Calculated properties

FeWCl₅ (C2/c) by r2SCAN+U+rVV10 shifted to the HSE06 gap => refractive index at 589 nm (perpendicular to the ab plane) 1.96, refractive index at 589 nm (along a) 2.05, refractive index at 589 nm (along b) 2.06
Ta₄SnC₂P (P6̄m2) by r2SCAN (remark: metallic, and in good metals electrons carry most of the heat) => electronic thermal conductivity by Wiedemann Franz at 300 K 29 W/(m K), bulk over shear modulus 2.01, longitudinal sound speed 5.25 km/s, transverse sound speed 2.87 km/s, mean sound speed 3.20 km/s, Debye temperature 390 K, minimum lattice thermal conductivity 1.0 W/(m K)